{"formula": "amorphous InGaZnO4 of low density (4.75 g/cm³)", "case": "Zn atom (neighbours O at 1.90, 1.93 and 1.97 Å; H at 1.82 Å; nearest metal Zn at 2.80 Å; 1.82 Å from the defect) at an O vacancy holding two H (charge 0; as two H on metals; the missing O was bonded to 1 In and 3 Zn; nearest metals Zn at 1.8 Å, In at 1.9 Å, Zn at 2.0 Å, Zn at 3.2 Å and Zn at 3.2 Å)", "xc": "r2SCAN ΔSCF", "remark": "not checked against measurements; a learned potential made the glass; includes a lasting rearrangement of the glass", "ΔBE(Zn 2p) relative to the Zn mean in the defect-free film [eV]": 0.15}
{"formula": "non-crystalline Ga-Zn oxide of metal composition Ga:Zn = 5:1", "case": "Zn atom (with a share of the trapped electrons; neighbours O at 1.91, 1.99 and 2.16 Å; nearest metal Ga at 2.34 Å; 2.56 Å from the defect) at interstitial H (charge -1; as a hydroxyl; nearest metals Zn at 2.5 Å, Ga at 2.5 Å, Zn at 2.6 Å, Ga at 2.8 Å and Ga at 3.0 Å)", "xc": "r2SCAN ΔSCF", "remark": "not checked against measurements; a learned potential made the glass; metals trap two of the electrons; without the cell's charged background, about 0.2 eV higher per unit of positive charge", "ΔBE(Zn 2p) relative to the Zn mean in the defect-free film [eV]": -0.68}
{"formula": "zinc-blende GaP", "sg": "F-43m", "case": "Zn on Ga's site next to a vacancy of P, charge +2, atom: Zn with 3 P at 2.29 Å, part of the defect", "xc": "r2SCAN ΔSCF", "remark": "such values missed their lab check, which had only other elements; one k-point can split like atoms by about 0.3 eV", "Zn 2p core-level binding energy shift relative to substitutional Zn on the Ga site in charge state -1 [eV]": 1.45, "Zn 2p BE shift due to initial-state effects, relative to the Zn-on-Ga defect at q = -1 [eV]": 1.28, "final-state relaxation contribution to the Zn 2p BE shift (reference: Zn on the Ga sublattice at charge -1) [eV]": 0.17}
{"formula": "amorphous phase of In-Ga-Zn-O with 1:3:6 cation stoichiometry", "case": "Zn atom (neighbours O at 1.94, 1.98 and 1.98 Å; H at 1.62 Å; nearest metal Zn at 2.78 Å; 1.62 Å from the defect) at an O vacancy holding one H (charge -1; as H on metal; the missing O was bonded to 1 Ga and 3 Zn; nearest metals Zn at 1.7 Å, Ga at 1.8 Å, Zn at 2.1 Å, Zn at 2.1 Å and Ga at 3.4 Å)", "xc": "LAK ΔSCF on r2SCAN geometries", "remark": "not checked against measurements; a learned potential made the glass; it may ionize in a larger cell; metals trap two of the electrons, and in HSE06 such forms are almost never as stable as charge +1; without the cell's charged background, about 0.2 eV higher per unit of positive charge", "ΔBE(Zn 2p) relative to the Zn mean in the defect-free film [eV]": -0.25}
{"formula": "non-crystalline Ga-Zn oxide of metal composition Ga:Zn = 1:2", "case": "Zn atom (with a share of the trapped electrons; neighbours O at 1.96 and 2.01 Å; nearest metal Zn at 2.45 Å; 1.54 Å from the defect) at an O vacancy with one H 3.9 Å away (charge -1; as H on metal; the missing O was bonded to 1 Ga and 3 Zn; the metals nearest to the vacant site are Zn at 1.5 Å, Zn at 1.6 Å, Zn at 1.8 Å, Zn at 2.0 Å and Zn at 3.3 Å)", "xc": "LAK ΔSCF on r2SCAN geometries", "remark": "not checked against measurements; a learned potential made the glass; metals trap two of the electrons, and in HSE06 such forms are almost never as stable as charge +1; without the cell's charged background, about 0.2 eV higher per unit of positive charge", "ΔBE(Zn 2p) relative to the Zn mean in the defect-free film [eV]": 0.52}
{"formula": "amorphous phase of In-Ga-Zn-O with 5:1:3 cation stoichiometry", "case": "Zn atom (neighbours O at 1.90, 1.97, 1.98 and 2.00 Å; nearest metal Zn at 2.68 Å), no defects, quench #6", "xc": "LAK ΔSCF on r2SCAN geometries", "remark": "not checked against measurements; a learned potential made the glass", "ΔBE(Zn 2p) relative to the Zn mean in the defect-free film [eV]": -0.03}
{"formula": "non-crystalline In-Zn oxide of metal composition In:Zn = 1:3", "case": "Zn atom (neighbours O at 1.95, 1.95, 2.00 and 2.10 Å; nearest metal Zn at 2.86 Å; 2.65 Å from the defect) at an O vacancy (charge +2; the missing O was bonded to 2 In and 1 Zn; nearest metals In at 2.4 Å, In at 2.4 Å, Zn at 2.7 Å, Zn at 3.0 Å and Zn at 3.4 Å)", "xc": "HSE06 ΔSCF on r2SCAN geometries", "remark": "not checked against measurements; a learned potential made the glass; without the cell's charged background, about 0.2 eV higher per unit of positive charge", "ΔBE(Zn 2p) relative to the Zn mean in the defect-free film [eV]": 0.17}
{"formula": "amorphous phase of In-Ga-Zn-O with 3:1:1 cation stoichiometry", "case": "Zn atom (neighbours O at 1.91, 1.99 and 2.00 Å; H at 1.62 Å; nearest metal In at 3.01 Å; 1.62 Å from the defect) at an O vacancy with one H 3.9 Å away (charge -1; as H on metal; the missing O was bonded to 2 In and 1 Zn; the metals nearest to the vacant site are Ga at 1.1 Å, Zn at 1.8 Å, Zn at 2.0 Å, In at 3.3 Å and Zn at 3.4 Å)", "xc": "r2SCAN ΔSCF", "remark": "not checked against measurements; a learned potential made the glass; it may ionize in a larger cell; metals trap two of the electrons, and in HSE06 such forms are almost never as stable as charge +1; without the cell's charged background, about 0.2 eV higher per unit of positive charge", "ΔBE(Zn 2p) relative to the Zn mean in the defect-free film [eV]": -0.02}